Crystal & System & Functional & Remark & C 1s XPS binding energy referred to the vacuum level of the surface before adsorption and calibrated to a single measured peak [eV] \\
\hline
α-cristobalite SiO2(101) with 4.9 single silanols per nm² & C atom (bonded to H and 2 C; one of 3 alike) of intact adsorbed MgCp2, coverage 0.61 per nm² & HSE06 ΔSCF on r²SCAN+rVV10 geometries & its lab check passed, but had no case like this; partly dissociated, with a bond stretched by over 18% & 289.19 \\